HgMgSe4Zn2 (I-42m, tetragonal)
functional: HSEsol
calculated bandgap: 1.89 eV

DySbTe2Se (R3m)
functional: HSE06 hybrid DFT
remark: 4f levels left out
calculated bandgap: 1.37 eV

Ag5SbS4 (Cmc21)
functional: r2SCAN meta-GGA
calculated bandgap: 1.01 eV
expt.: band gap 1.6 eV (stephanite)

BiInS2 (P4/nmm, tetragonal)
functional: HSE06 hybrid DFT
calculated bandgap: 0.72 eV